Ca2YAu2AgIn3 [No. 8], hafnium atom occupying a calcium lattice site (HfCa), 1 in 6 by PET-OMat-S (machine-learned potential) → substitution energy 0.99 eV
Pb5SSe4 [No. 87], antimony atom occupying a lead lattice site (SbPb) (next to 2 S and 4 Se), 1 in 15 by HSE (remark: doubtful: it includes the strain energy of another functional's geometry) → substitution energy 1.68 eV
cubic HfV2O7 [No. 205], germanium atom occupying an oxygen lattice site (Ge_O) (next to 2 V), 1 in 28 by HSE → substitution energy 7.13 eV
RuNi4Al5 [No. 123], gallium atom occupying an aluminum lattice site (GaAl) (site 3 of 3), 1 in 20 by PET-MAD-S 1.6 (machine-learned potential) → substitution energy 0.58 eV
InGaSe2 [No. 187], sulfur atom occupying a selenium lattice site (SSe) (site 2 of 4), 1 in 24 by r²SCAN+D4 → substitution energy -0.15 eV
1T-VSe2, phosphorus atom occupying a selenium lattice site (P_Se), 1 in 18 by rVV10 → substitution energy 0.86 eV
MnNiF6 [No. 148], tin atom occupying a manganese lattice site (SnMn), 1 in 4 by HSE (remark: doubtful: it includes the strain energy of another functional's geometry) → substitution energy -0.86 eV
B-Nb2O5 [No. 15], yttrium atom occupying a niobium lattice site (YNb), 1 in 8 by HSE (remark: doubtful: it includes the strain energy of another functional's geometry) → substitution energy 3.71 eV
Ti10Ge7 [No. 162], manganese atom occupying a titanium lattice site (MnTi) (site 2 of 3), 1 in 20 by r²SCAN → substitution energy 0.94 eV
Cr3Si-type Mo3Al, ruthenium atom occupying a molybdenum lattice site (RuMo), 1 in 24 by GGA-PBEsol → substitution energy 0.16 eV
Sr3ScRhO6 [No. 167], indium atom occupying a strontium lattice site (InSr), 1 in 12 by r²SCAN → substitution energy 5.13 eV
Ti8N3O [No. 12], selenium atom occupying a nitrogen lattice site (SeN) (site 1 of 2), 1 in 9 by GGA-PBEsol → substitution energy 3.97 eV
Cr2GaC MAX phase [P63/mmc], Na substituting for Cr, 1 in 16 by r²SCAN (remark: doubtful: the cells may be in different spin or electronic states, so their differences needn't come from the stated change) → substitution energy 0.20 eV
Mg2GeSiN4 [No. 31], indium atom occupying a silicon lattice site (InSi), 1 in 4 by BEEF-vdW → substitution energy 5.09 eV
TiNb3B4 [No. 25], carbon atom occupying a boron lattice site (CB) (site 4 of 4), 1 in 16 by r²SCAN+SOC (remark: doubtful: it includes the strain energy of another functional's geometry) → substitution energy 0.87 eV
In8P7As [No. 47], ruthenium atom occupying an indium lattice site (RuIn) (site 1 of 4), 1 in 16 by r²SCAN → substitution energy 0.32 eV
Ac2FeN3 [Immm], P substituting for N (next to 2 Fe), 1 in 18 by HSE (remark: doubtful: it includes the strain energy of another functional's geometry) → substitution energy 1.06 eV
YFeSi [No. 129], titanium atom occupying an yttrium lattice site (TiY), 1 in 8 by GGA-PBEsol → substitution energy 0.39 eV
antiperovskite Sr3NBi, arsenic atom occupying a nitrogen lattice site (AsN), 1 in 7 by r²SCAN → substitution energy 0.24 eV
Cd2Zn4S3Se3 [Pmm2], As substituting for Se (site 2 of 3), 1 in 6 by r²SCAN+D3(BJ) → substitution energy 2.17 eV
RhPdGa [I4mm], Au substituting for Pd, 1 in 9 by r²SCAN+rVV10 → substitution energy 0.52 eV
MgPtCuIn [No. 216], nickel atom occupying a copper lattice site (NiCu), 1 in 8 by HSE → substitution energy 0.01 eV
Pb8S3Se3Te2 [No. 6], tin atom occupying a lead lattice site (SnPb) (site 1 of 8), 1 in 16 by r²SCAN → substitution energy 0.54 eV
In3Ga3P2Sb4 [Cm], Si substituting for In (site 3 of 3), 1 in 9 by r²SCAN → substitution energy 0.64 eV